Calculated properties

Within RPBE//rev-vdW-DF2, CH2CHCH2-precovered Ir(111) (2.9 CH2CHCH2 per nm²) with adsorbed CH2 (periodic surface cell of 1.03 square nanometres) (remark: the same calculation in rev-vdW-DF2 missed its lab check on clean surfaces) is found to have an E_f (vs. CH4(g), H2(g)) of 1.37 eV.
gaseous FeBr2 (name: iron dibromide) was studied in binary-encounter-Bethe (BEB) theory on Hartree-Fock orbitals with an ωB97M-V threshold (remark: not checked against measurements), where its Maxwellian-averaged ionization rate coefficient at an electron temperature of 2 eV equals 2.9e-16 m³/s and its Maxwellian-averaged ionization rate coefficient at an electron temperature of 3 eV equals 2.6e-15 m³/s.
Within HSE06 (partly with r2SCAN force constants) + T-matrix, a W-on-Si substitution in 4H-SiC (4H structure, k site of the Si sublattice, defect charge +2) (remark: not checked against measurements; the defect's scattering is probably a little low; a charged defect's resonance can depend on the cell's size; from a small supercell, whose images affect the defect strongly) is found to have a lowest phonon scattering resonance frequency (sharp or broad) from phase-shift analysis of 3.8 THz.
Within RPBE-D3//r2SCAN+rVV10, WF6 on a clean Ge(111) slab with a (2×2) adatom–rest-atom structure (coverage 0.60 × 10¹⁴ cm⁻², molecular state) (remark: the same calculation in r2SCAN+rVV10 missed its lab check) is found to have an electronic adsorption energy ΔE_ads, exothermic negative of -0.28 eV.
A Sn-on-Ga substitution adjacent to a Zn-on-Ga substitution in wurtzite GaN (net charge 0 e) was studied in DFT (r2SCAN) (remark: such values missed their lab check, which had only other elements), where its Ga 2p ΔBE (initial state, defective minus perfect crystal, 2-atom average at 3.5 Å from the defect center) equals -0.17 eV, its Ga 2p binding energy shift relative to defect-free bulk in the initial-state approximation (single atom 4.0 Å from the defect centre) equals -0.18 eV, its Ga 2p ΔBE (initial state, defective minus perfect crystal, 2-atom average at 4.2 Å from the defect center) equals -0.18 eV, its Ga 2p binding energy shift relative to defect-free bulk in the initial-state approximation (single atom 4.5 Å from the defect centre) equals -0.21 eV and its Ga 2p binding energy shift relative to defect-free bulk in the initial-state approximation (single atom 4.6 Å from the defect centre) equals -0.20 eV.
Within PBE0-D3(BJ)//ωB97X-D3(BJ), the gas-phase dissociation Nb(O)HEt2 → NbHEt2 + O (remark: not checked against measurements) is found to have a dissociation energy at 0 K of 7.52 eV.
P21/c Hf0.5Zr0.5O2 with 3.12% of the cations replaced by Be, charge-balanced by O vacancies at 1.56% site concentration (polar-phase (111) in-plane lattice, ε_∥ = 0%, this phase in its lowest-energy epitaxial orientation, single quasirandom Zr16Hf15BeO63 supercell) was studied in HSE06 on r2SCAN+rVV10 geometries (remark: not checked against measurements; the monoclinic phase is strongly distorted), where its highest occupied state relative to that of the polar Pca2_1 film (anion alignment) equals -0.08 eV and its conduction band edge relative to that of the polar Pca21 film, with levels aligned at the anions equals 0.07 eV.
Within PBEsol ΔSCF on r2SCAN+rVV10 geometries, a Br atom (in BBr2; bonded to B; one of 2 alike) of the adsorbed product of the step O-H* + BBr3 → O-BBr2* + HBr on α-cristobalite SiO2(101) with 4.9 Q³ silanols/nm² (adsorbate coverage of 0.61 per nm²) (remark: not checked against measurements; the product may have lower forms) is found to have a chemical shift ΔE_b of the bromine 3d5/2 binding energy relative to bromine bonded to boron in BBr3 vapour of -0.89 eV.
Within r2SCAN with semicore states, an In atom (bonded to 6 O at 2.14 to 2.27 Å) in amorphous In-Ga mixed oxide with a molar In-to-Ga ratio of 3:1 (no defects, quench #5) (remark: such values missed their lab check, which had only other elements; a learned potential made the glass) is found to have a ¹¹⁵In quadrupolar coupling constant C_Q of 151 MHz.
Within hybrid DFT (HSE06), a substitutional Au atom adjacent to a substitutional Se atom in diamond cubic Si (charge 0, spin 1/2, about Cs symmetry, nucleus: Se with 3 Si at 2.42 Å and 1 Au at 2.76 Å, part of the defect, 2.76 Å from the atom with the most spin) (remark: sensitive to the k-mesh) is found to have a Voronoi atomic spin population ρ of 0.009 electrons and a d-projected spin magnetization within the atom's PAW sphere of 0.002 electrons.
Au on Hf's site in HfZrO4 (Pc) (net spin 1 μB at charge -4 and 0 μB at charge -5, in a metastable form at charge -4) was studied in hybrid DFT (HSE06) (remark: one charge is never the lowest (negative U); it has rearranged away from the named sites; an unsure charge correction; the host also self-traps holes; such values missed their lab check), where its emission FWHM at 0 K for hole capture in charge state -5 equals 0.46 eV.
the gas-phase ligand exchange MoOCl3 + Al(C2H5)3 → MoO(C2H5)Cl2 + Al(C2H5)2Cl was studied in CCSD(T)//ωB97X-D3(BJ) (remark: not checked against measurements), where its ΔH of reaction at 298 K equals -104.7 kJ/mol.
the reaction CH3CH2OH* → CH3CHOH* + H* on Ru(0001) precovered with 2.9 PF3 per nm² (1.02 nm² cell) was studied in rev-vdW-DF2 (remark: this method missed its lab check on clean surfaces' barriers), where its activation energy from the adsorbed reactant equals 0.69 eV, its reverse E_a relative to isolated adsorbed products equals 0.79 eV and its transition-state energy relative to that on the clean surface, both referenced to the gas phase equals -0.12 eV.
Within r2SCAN+rVV10//rev-vdW-DF2, the reaction Co(iPr-dad)2* → Co(CH3CH(CH3)NCHCNCH(CH3)CH3)(iPr-dad)* + H* on Co/Si-terminated CoSi(100) precovered with 5.1 Cl per nm² (1.56 nm² cell, iPr-dad: 1,4-diisopropyl-1,4-diazabutadiene) (remark: the same calculation in rev-vdW-DF2 missed its lab check on clean surfaces' barriers; the barrier may be far too high, as the path may not begin at the reactant's lowest pose; the energy of spin polarization is rev-vdW-DF2's; any barrier to entering the layer is left out; the slab's lower magnetic state isn't used) is found to have a transition-state energy relative to the gas-phase reactant of -0.98 eV.
Within r2SCAN molecular dynamics, the recoil ejection of HfBr from the surface of reconstructed clean m-HfO2(001) surface, subsequently with O exchanged for 2 Br (0.9 per nm²) (kick along the outward normal to the group HfBr as a whole with ligands that it shared with its neighbours, which has 4 Hf-O and 1 Hf-Br bonds to the surface and whose Hf lies 1.93 Å below the highest atom, 1.06 nm² cell at 0 K) (remark: not checked against measurements) is found to have a residual outward E_trans of escaped HfBrO2 (est., E_recoil = 22.05 eV) of 1.11 eV, a residual outward E_trans of escaped HfBrO2 (est., E_recoil = 22.37 eV) of 1.71 eV and a residual outward E_trans of escaped HfBrO2 (est., E_recoil = 26.6 eV) of 6.91 eV.
Within DFT (r2SCAN), Pt migration by the vacancy mechanism in Ti2AlC (P63/mmc) (on Al's site, paired with a vacancy of Al) is found to have a Bader charge on Pt in the most stable configuration of -2.38 e, a magnetic moment of Pt in the lowest-energy state of 0 μB, a relaxation volume in the lowest-energy state of -3.3 Å3, a closest Pt-Ti contact in the lowest-energy structure of 2.81 angstrom and a closest Pt-Al contact in the lowest-energy structure of 2.86 angstrom.
The recoil ejection of B from the surface of free-standing single-layer hexagonal BN (cell 4.06 nm², 0 K, highest B in the slab (3 B-N bonds to the surface) recoiling with 20.46 eV at 50° from the outward normal, azimuth random and open, single trajectory) was studied in r2SCAN molecular dynamics, where its local magnetic moment in the atomic spheres of the B at 4.53 fs equals 0.00 μB, its local magnetic moment in the atomic spheres of the B at 8.9 fs equals 0.38 μB, its local magnetic moment in the atomic spheres of the B at 15.17 fs equals 0.02 μB, its local magnetic moment in the atomic spheres of the B at 21.81 fs equals 0.02 μB, its local magnetic moment in the atomic spheres of the B at 32.14 fs equals 0.03 μB and its local magnetic moment in the atomic spheres of the B at 49.56 fs equals 0.33 μB.
Within LAK on r2SCAN geometries, an In atom (bonded to 6 O at 2.04 to 2.44 Å) in amorphous In-Ga-Zn-O (In:Ga:Zn = 3:2:1) (no defects, quench #7) (remark: such values missed their lab check, which had only other elements; a learned potential made the glass) is found to have a ¹¹⁵In quadrupolar coupling constant C_Q of -321 MHz.
Si–O scission by H2PO4⁻(aq) at the Si(OH)2-O linkage of the ring cluster Si(OH)2O(SiH2O) representing strained SiO2 (1 M etchant, 3 more waters treated explicitly, associative channel) was studied in PBE0-D3(BJ)/SMD//B3LYP-D4 (remark: this method missed its lab check; the change with temperature is unreliable), where its log10 k (Eyring, per bond, k in s⁻¹, 80 °C, 1 M etchant) equals 10.9 and its log10 k (Eyring, per bond, k in s⁻¹, 160 °C, 1 M etchant) equals 9.5.
the gas-phase protolysis Rh(C2H4)2(acac) + HI → Rh(C2H4)2I + Hacac (Hacac: acetylacetone (enol), acac: acetylacetonate) was studied in PW6B95-D3(BJ)//ωB97X-D3(BJ) (remark: the same calculation in ωB97M-V missed its lab check on transition metals' reaction enthalpies), where its ΔH of reaction at 298 K equals 25.1 kJ/mol.
antipolar orthorhombic (Pbca) ZrO2 with Ga on 6.25% of the cation sites and V on 6.25% of the cation sites (stress-free, one quasi-random Zr28Ga2V2O64 cell) was studied in HSE06 on r2SCAN+rVV10 geometries (remark: not checked against measurements), where its energy above the monoclinic phase equals 92.8 meV per formula unit.
Mg on Al's site next to interstitial Cu in α-Al2O3 (R-3c) (charge 0, atom: Cu with 6 O at 2.08 Å, 1 Mg at 2.15 Å and 1 Al at 2.19 Å, part of the defect) was studied in PBEsol ΔSCF on r2SCAN geometries (remark: such values missed their lab check, which had only other elements), where its Cu 2p core-level binding energy shift relative to substitutional Cu on the Al site in charge state -2 equals 2.17 eV.
Within harmonic transition-state theory on RPBE//rev-vdW-DF2, bond cleavage in Ti(CH3)Cl3* giving Ti(CH3)Cl2* + Cl* on Si-terminated C54-TiSi2(111) after preadsorption of 5.9 I atoms nm⁻² (periodic surface cell of 1.36 square nanometres) (remark: an adsorbed state may be short-lived; the layer has a lower arrangement that the search missed; may be too fast, as any rise to the separated fragments isn't counted; the reactant is unbound in this method, so this means little) is found to have a lg(k_fwd/s⁻¹) at 200 °C of 4.9, a lg(k_fwd/s⁻¹) at 300 °C of 6.1 and a lg(k_fwd/s⁻¹) at 400 °C of 6.9.
Within ωB97M-V/SMD//B3LYP-D4, the fourth transition state in the aqueous cleavage of the Si-N bond of Si(NH2)(OH)2-N(SiH3)2 (a cluster model of silicon nitride) by HF2⁻ with NH4⁺ (3 further explicit waters, etchant at 1 mol/L, its parts already together, associative path; at this point: Si-N breaks) is found to have a Wiberg bond index (WBI) for the Si-N bond to the departing group of 0.21, an IAO-derived charge of the silicon center of 1.89 e and a partial charge on the leaving nitrogen from intrinsic atomic orbital analysis of -1.12 e.
Within LAK on r2SCAN geometries, a Ga atom (bonded to 4 O at 1.84 to 1.87 Å) in amorphous In-Ga mixed oxide with a molar In-to-Ga ratio of 1:5 (no defects, quench #6) (remark: such values missed their lab check; a learned potential made the glass) is found to have a ⁷¹Ga quadrupole coupling constant (C_Q) of -17.1 MHz.
subsurface interstitial S under the Si-terminated NiSi2(111) surface (2.0 S atoms/nm², most stable site 2.58 to 5.16 Å deep) was studied in rev-vdW-DF2 (remark: this method missed its lab check on pure metals; a whole plane shifted sideways, so it may depend on the slab's size), where its absorption energy E_abs (S from gaseous H2S minus H2, negative values exothermic) equals 3.14 eV and its relative energy vs. surface S equals 4.18 eV.
Within LAK on r2SCAN geometries, an O atom (bonded to 1 In and 3 Zn; 3.38 Å from the defect) at interstitial H (charge +1; as a hydroxyl; nearest metals Zn at 2.3 Å, Zn at 2.4 Å, Zn at 2.5 Å, In at 2.6 Å and Zn at 2.7 Å) in amorphous In-Zn mixed oxide with a molar In-to-Zn ratio of 1:2 (remark: such values missed their lab check; a learned potential made the glass; includes a lasting rearrangement of the glass) is found to have a C_Q(¹⁷O) of 2.42 MHz.
Within TASK, the In_Si point defect near the Si3N4/Si(001) interface (depth in Si = 3.9 Å, relative to interface 1) (remark: one site in one model; shallow levels aren't counted) is found to have a thermodynamically stable charge state with the Fermi level at the Si valence band maximum of 0.00 e and a stable defect charge at the n-type limit of the Si gap (E_F = E_CBM) of -1 e.
Within r2SCAN with semicore states, a Ga atom (bonded to 4 O at 1.80 to 1.94 Å) in amorphous Ga-Zn mixed oxide with a molar Ga-to-Zn ratio of 2:1 (no defects, quench #6) (remark: such values missed their lab check; a learned potential made the glass) is found to have a ⁷¹Ga quadrupole coupling constant (C_Q) of 22.8 MHz.
Within DFT (r2SCAN), Be-Si co-doped wurtzite AlN with 25% Be and 25% Si on the cation sites (zero stress, single Al24Be12Si12N48 SQS, homogeneous polarization switching via the nonpolar h-BN-like phase) (remark: not checked against measurements) is found to have a polarization reversal barrier of 372.5 meV per formula unit, an energy difference between the reversed and initial states at fixed dopant positions of 1.0 meV per formula unit and a half of the polarisation reversal 2P_s along the c-axis of 146.8 μC cm⁻².
Within rev-vdW-DF2 on r2SCAN+rVV10 geometries, one N2 molecule in vitreous InGaZnO4 (bottleneck of one cell, d(center–nearest atom) = 1.98 Å in the unperturbed host, guest–host d_min = 1.60 Å for N···O) (remark: not checked against measurements; a learned potential made the glass; bonds of the glass change; the gas reacts beyond the saddle; the gas is partly an ion, which semilocal DFT favours; a lower path may be missing) is found to have an activation energy for permeation, from the gas phase to the top of the easiest path through the glass of 3.44 eV and a migration barrier from the lowest-energy site to the highest saddle point on the most favorable path through the glass of 2.03 eV.
the SiF3-C6H5 cluster (modelling a low-k film, as deposited or after a plasma) undergoing Si-C bond cleavage by HF in water (1 M etchant, 3 more waters treated explicitly, associative channel) was studied in ωB97M-V/SMD//B3LYP-D4 (remark: this method missed its lab check), where its Δ‡G at 25 °C (greatest increase from the reactants or any preceding local minimum) equals 111.1 kJ/mol, its log10 k (Eyring, per bond, k in s⁻¹, 25 °C, 1 M etchant) equals -6.7 and its log_10 of the per-bond second-order Eyring rate constant (M⁻¹ s⁻¹) at 25 °C in the dilute limit equals -6.7.